Simulation summary

Compound; Case; Functional; Strain-induced change in total energy [meV per atom]; Longitudinal stress in uniaxial tension (+) or compression (−) [GPa]
Si-XII; +0.5% uniaxial strain along [0001]; r2SCAN; 0.186; 0.673